AgPdAl2 in Fm-3m
functional: DFT-PBE
V/N: 15.4 Å³ per atom

trigonal FeCo2Si6 in P-3m1, ε_[0001] = -2%, uniaxial
functional: DFT-PBEsol
V/N: 12.5 Å³ per atom